Calculated properties

Compound & Case & Method & Remark & Result \\
\hline
antipolar o-Hf0.5Zr0.5O2 (Pbca) with 6.25% Ni cation substitution compensated by 3.12% vacancies on the O sublattice & σ = 0, single SQS configuration, Hf15Zr15Ni2O62 & r²SCAN+rVV10 & - & mean Bader net atomic charge on nickel 1.29 e; mean Bader net atomic charge on hafnium 2.72 e; mean Bader net atomic charge on zirconium 2.69 e; mean Bader net atomic charge on oxygen -1.35 e \\
tetragonal (P42/nmc) HfO2 with Ni on 3.12% of the cation sites and compensating vacancies on 1.56% of the O sites & stress-free, one quasi-random Hf31NiO63 cell & r²SCAN+rVV10 & the tetragonal cell is distorted, and is tetragonal only on average & mean Bader net atomic charge on nickel 1.30 e; mean Bader net atomic charge on hafnium 2.73 e; mean Bader net atomic charge on oxygen -1.37 e \\